HfTa2C (space group Amm2) | BEEF-vdW (remark: doubtful: it includes the strain energy of another functional's geometry) | energy per atom referenced to the Cmmm-ordered phase with 67% unlike pairs 135.7 meV per atom